ZnNi2Ti (Fm-3m, cubic) by DFT (PBEsol) → density of states within about 0.2 eV of the Fermi level 0.757 states/eV per atom, mean Fermi velocity 3.532 10⁵ m/s
AlB2-type MoB2, shear strain of +2.25% between the [0001] and [11-20] directions by WC → density of states within about 0.2 eV of the Fermi level 0.495 states/eV per atom, mean Fermi velocity 6.372 10⁵ m/s
Ta2NbTi2C5 (R3m, rhombohedral), under an applied pressure of 4.5 GPa by AM05 → density of states within about 0.2 eV of the Fermi level 0.303 states/eV per atom
Cu2MnSn (Cmcm), -1.5% biaxial strain in the (100) plane by optB88-vdW → density of states within about 0.2 eV of the Fermi level 0.513 states/eV per atom, spin polarisation near the Fermi level -27.41 %, largest spin moment on one atom 3.354 μB; vs measured: unstrained Cu2MnSn (Heusler, Fm-3m): ordered moment 4.1 μB (for Mn)
Pd2BaCTe (P4mm, tetragonal), -1% equibiaxial strain in (001) by DFT (PBEsol) → density of states within about 0.2 eV of the Fermi level 0.394 states/eV per atom, energy relative to the unstrained cell 1.580 meV/atom, mean in-plane stress, positive in tension -1.135 GPa
Sn2Co3PtSi2 (Pm, monoclinic) by r2SCAN meta-GGA → density of states within about 0.2 eV of the Fermi level 0.541 states/eV per atom
BiLa2CaO6 (R-3, rhombohedral) by DFT (PBE) → density of states within about 0.2 eV of the Fermi level 0.512 states/eV per atom
bcc Fe (Im-3m, cubic), +2% equibiaxial strain in (001) by DFT (PBE) → density of states within about 0.2 eV of the Fermi level 1.003 states/eV per atom, mean Fermi velocity 3.681 10⁵ m/s, spin polarisation near the Fermi level 35.51 %, largest spin moment on one atom 2.323 μB, energy relative to the unstrained cell 7.462 meV/atom, mean in-plane stress, positive in tension 4.813 GPa; vs measured: unstrained Fe (bcc, Im-3m): ordered moment 2.22 μB (for Fe, polarised neutron diffraction)
rhombohedral Bi (R-3m) by AM05 (remark: doubtful) → density of states within about 0.2 eV of the Fermi level 0.067 states/eV per atom
TaNi3 (Pmmn), +0.5% uniaxial strain along [001] by DFT (PBE) → density of states within about 0.2 eV of the Fermi level 0.629 states/eV per atom, energy relative to the unstrained cell 0.212 meV/atom, uniaxial stress, positive in tension 1.254 GPa
FeInNP (Pmm2, orthorhombic), -3% equibiaxial strain in (001) by WC (remark: doubtful) → density of states within about 0.2 eV of the Fermi level 0.523 states/eV per atom
Ga2AsSb (R3m, rhombohedral), under uniaxial strain of +1.5% in the [0001] direction by DFT (PBE) → density of states within about 0.2 eV of the Fermi level 0.023 states/eV per atom